DFT results

With r2SCAN meta-GGA, we obtain for Pd7ZrGe2 (space group I4/mmm) an elastic constant C11 of 231 GPa, an elastic constant C12 of 150 GPa, an elastic constant C13 of 125 GPa, an elastic constant C33 of 237 GPa, an elastic constant C44 of 61.6 GPa and an elastic constant C66 of 84.2 GPa.

With r2SCAN meta-GGA, we obtain for BaIrGa3 (space group Imma) an elastic constant C11 of 109 GPa, an elastic constant C12 of 33.4 GPa, an elastic constant C13 of 94.5 GPa, an elastic constant C22 of 194 GPa, an elastic constant C23 of 42.1 GPa and an elastic constant C33 of 138 GPa.

Calculations on Sc2InIrO8 (space group Cmmm) with r2SCAN meta-GGA yield an average Bader charge of Sc of 2.13 e, an average Bader charge of In of 2.00 e, an average Bader charge of Ir of 2.48 e and an average Bader charge of O of -1.09 e.

Calculations on beta-manganese selenide with r2SCAN meta-GGA yield an average Bader volume of Mn of 15.3 Å3 and an average Bader volume of Se of 34.6 Å3.